Computed values

Ga2 Pt3 Si4 (0 3 1) [#44] / r2SCAN / specific surface energy 1.0 J/m^2
Sr2HgBi [P4/mmm], (100) surface / r2SCAN+rVV10 / specific surface energy 0.6 J/m^2
Al3 Hf2 Mn1 (21$\bar{3}$1) [#166] / r2SCAN / specific surface energy 2.0 J/m^2
nickeline (nickel arsenide), (20$\bar{2}$1)-oriented surface, no spin / r2SCAN / specific surface energy 0.9 J/m^2
N12 Na3 Ta7 (1 0 1) [#12] / r2SCAN / specific surface energy 1.0 J/m^2
In2 N4 Sn1 Zn1 (2 1 0) [#31] / r2SCAN+rVV10 / specific surface energy 1.7 J/m^2
Ge2 Ir2 Os1 Ti2 (0001) [#160] / r2SCAN / specific surface energy 1.6 J/m^2
BaMg3GeBiF [P-3m1], (0001) surface / r2SCAN+rVV10 / specific surface energy 0.5 J/m^2
NaPd3Ge2 [Imma], (101) surface / r2SCAN / specific surface energy 1.1 J/m^2
α-molybdenum trioxide (2 0 1) [#62] / r2SCAN+U / specific surface energy 0.3 J/m^2
Ag1 Cl4 Nd1 (2 1 1) [#88] / r2SCAN+rVV10 / specific surface energy 0.4 J/m^2
In1 K1 O2 (1 1 0) [#33] / r2SCAN / specific surface energy 0.7 J/m^2
Zn3Si2P2Se4 [I-42d], (118) surface / r2SCAN (remark: perhaps lowered by a distortion) / specific surface energy 0.7 J/m^2
Ni4H3 [I4/mmm], (100) surface / r2SCAN / specific surface energy 1.7 J/m^2
K1 Mo1 Pb12 S14 (3 0 1) [#1] / r2SCAN+rVV10 / specific surface energy 0.4 J/m^2
Bi8 Ca12 Nb1 S16 Sc11 (01$\bar{1}$2) [#164] / r2SCAN+rVV10 / specific surface energy 0.6 J/m^2